r²SCAN+rVV10 gives the reaction Ga-O + NH3 → Ga-NH2 + H-O of one molecule with one Ga-O bond in InGaZnO4 glass (at the transition state, for one typical 1.84 Å Ga–O bond, with the attacked Ga bonded to 4 O and the leaving O to 2 Ga and 1 Zn at 115° and 122° to the bond) (remark: a learned potential made the glass; other bonds change too; the attacked bond doesn't fully break) a Bader charge on Ga at the site of attack of 1.91 e, a Bader charge q(O) of the leaving atom of -1.30 e, a q_Bader(N of the molecule) of -1.38 e and a transferred-H Bader charge of 0.57 e.